First-principles data

crystal & symmetry & method & result \\
\hline
A15 V3Si & - & r2SCAN meta-GGA & average second-order on-site IFC of V atoms 142 N/m; average second-order on-site IFC of Si atoms 172 N/m \\
K2ZnTe2 & Ibam & r²SCAN+rVV10 & average second-order on-site IFC of K atoms 27 N/m; average second-order on-site IFC of Zn atoms 76 N/m; average second-order on-site IFC of Te atoms 70 N/m \\
SrSb2O6 & P63/mcm & r2SCAN meta-GGA & average second-order on-site IFC of Sr atoms 100 N/m; average second-order on-site IFC of Sb atoms 609 N/m; average second-order on-site IFC of O atoms 236 N/m \\
CaCuN & P42/mmc & r2SCAN meta-GGA & average second-order on-site IFC of Ca atoms 114 N/m; average second-order on-site IFC of Cu atoms 178 N/m; average second-order on-site IFC of N atoms 198 N/m \\
CuCrHfS4 & Imma & r2SCAN meta-GGA & average second-order on-site IFC of Cu atoms 72 N/m; average second-order on-site IFC of Cr atoms 163 N/m; average second-order on-site IFC of Hf atoms 172 N/m; average second-order on-site IFC of S atoms 152 N/m \\
LiNd2HO3 & Immm & r2SCAN meta-GGA & average second-order on-site IFC of Li atoms 113 N/m; average second-order on-site IFC of Nd atoms 213 N/m; average second-order on-site IFC of O atoms 140 N/m; average second-order on-site IFC of H atoms 73 N/m \\
VO2F & Pnma & r²SCAN+rVV10 & average second-order on-site IFC of V atoms 671 N/m; average second-order on-site IFC of O atoms 287 N/m; average second-order on-site IFC of F atoms 180 N/m \\
Ca3Te2S & P-3m1 & r²SCAN+rVV10 & average second-order on-site IFC of Ca atoms 72 N/m; average second-order on-site IFC of Te atoms 85 N/m; average second-order on-site IFC of S atoms 68 N/m \\
CuInSe2 & I-42m & r²SCAN+rVV10 & average second-order on-site IFC of Cu atoms 103 N/m; average second-order on-site IFC of In atoms 129 N/m; average second-order on-site IFC of Se atoms 129 N/m \\
Tl4HgI6 & P4/mnc & r²SCAN+rVV10 & average second-order on-site IFC of Tl atoms 20 N/m; average second-order on-site IFC of Hg atoms 71 N/m; average second-order on-site IFC of I atoms 39 N/m \\
CaGe(PO4)2 & C2/c & r2SCAN meta-GGA & average second-order on-site IFC of Ca atoms 93 N/m; average second-order on-site IFC of Ge atoms 458 N/m; average second-order on-site IFC of P atoms 1033 N/m; average second-order on-site IFC of O atoms 370 N/m \\
Ga & Cmcm & r2SCAN meta-GGA & average second-order on-site IFC of Ga atoms 53 N/m \\
14H-SiC & P3m1 & r2SCAN meta-GGA & average second-order on-site IFC of Si atoms 421 N/m; average second-order on-site IFC of C atoms 406 N/m \\
ordered W0.5Mo0.5Te0.5Se0.5S & P3m1 & r²SCAN+rVV10 & average second-order on-site IFC of W atoms 342 N/m; average second-order on-site IFC of Mo atoms 355 N/m; average second-order on-site IFC of Te atoms 201 N/m; average second-order on-site IFC of Se atoms 192 N/m; average second-order on-site IFC of S atoms 196 N/m \\
In5P3S3 & Pmm2 & r²SCAN+rVV10 & average second-order on-site IFC of In atoms 153 N/m; average second-order on-site IFC of P atoms 177 N/m; average second-order on-site IFC of S atoms 119 N/m \\
monoclinic MnSb2S4 & - & r²SCAN+rVV10 & average second-order on-site IFC of Mn atoms 72 N/m; average second-order on-site IFC of Sb atoms 119 N/m; average second-order on-site IFC of S atoms 96 N/m \\